Compound, Case, Method, Remark, BDE(0 K) [eV]
gas-phase dissociation NbF5(NHMe2) → NbF5 + HNMe2, -, ωB97M-V//ωB97X-D3(BJ), not checked against measurements, 1.39
cleavage of the WClBr₃–Cl bond in gas-phase WCl₂Br₃, -, CCSD(T)//ωB97X-D3(BJ), not checked against measurements; some of this molecule's thresholds have a large triples correction, 2.65
gas-phase dissociation BMe2(tBu) → BMe2 + tBu, -, r²SCAN-D4//ωB97X-D3(BJ), not checked against measurements, 3.53
gas-phase dissociation InMe2(iPr-amd) → InMe(iPr-amd) + CH3, "iPr-amd: N,N'-diisopropylacetamidinato", B2GP-PLYP-D3(BJ)//ωB97X-D3(BJ), not checked against measurements, 2.75
gas-phase dissociation GeCl2(NHMe2) → GeCl(NHMe2) + Cl, -, CCSD(T)//ωB97X-D3(BJ), not checked against measurements, 4.16
gas-phase dissociation Pd(MeCp)(allyl) → Pd(MeCp) + allyl, -, B2GP-PLYP-D3(BJ)//ωB97X-D3(BJ), not checked against measurements, 3.38
the gas-phase dissociation MgCl(OSiMe3) → MgCl + OSiMe3, -, CCSD(T)//ωB97X-D3(BJ), not checked against measurements, 5.11
gas-phase dissociation Ru(CO)4(py) → Ru(CO)3(py) + CO, py: pyridine, r²SCAN-D4//ωB97X-D3(BJ), not checked against measurements, 1.32